CGeSi6 (space group R3m), (11-20) face, 9.2 Å film
functional: MS-PBEl
E_vac − EF: 4.95 eV

ordered In0.5Ga0.5P0.5As0.5 (space group Pmm2), (010) face, 6.1 Å film
functional: GGA-PBEsol
E_vac − EF: 4.93 eV

Ag8As (space group I4/mmm), (100) face, 4.3 Å film
functional: GGA-PBEsol
E_vac − EF: 4.12 eV

HfNb2Sn (space group P21/m), (010) face, 3.6 Å film
functional: SCAN+rVV10
E_vac − EF: 3.73 eV

CHf3Si (space group Cmcm), (110) face, 9.7 Å film
functional: BEEF-vdW
E_vac − EF: 3.79 eV

Ag4Au3, thin (001)-oriented layer, about 12 Å thick, with Cd for the outermost Ag
functional: HSE
E_vac − EF: 4.21 eV

Ti2WCo3Ge3 (space group Amm2), (010) surface, 10.5 Å film
functional: GGA-PBEsol
E_vac − EF: 4.07 eV

Cr2TaW (space group Fm-3m), (110) face, 6.4 Å film
functional: rev-vdW-DF2
E_vac − EF: 4.98 eV

Al4Mo2Sc (space group I4/mmm), (101) face, 4.1 Å film
functional: r²SCAN
E_vac − EF: 4.57 eV

beta-antimony tetroxide (space group C2/c), (001) face, 6.5 Å film
functional: GAM
E_vac − EF: 4.94 eV

AlB2, (10-11) film, about 10 Å thick, with In for the outermost Al
functional: LDA
remark: doubtful
E_vac − EF: 3.66 eV

Ca4FeO5 (space group I4/m), (001) surface, 9.4 Å film
functional: r²SCAN
remark: doubtful: the run may have ended in a false, metastable or unconverged electronic or spin state
E_vac − EF: 1.79 eV